| Compound | Symmetry | Method | Density of states within about 0.4 eV of the Fermi level [states/eV per atom] |
|---|---|---|---|
| orthorhombic Ti5Ru6Al | No. 71 | r2SCAN+rVV10 | 0.309 |